Simulation summary

According to r²SCAN, Zn_i in rhombohedral silver tantalate (AgTaO3) (space group #167) has a relaxation volume of one Zn interstitial of 15.8 Å^3 and a ΔM_tot of the cell on adding one Zn atom of 0.00 Bohr magnetons.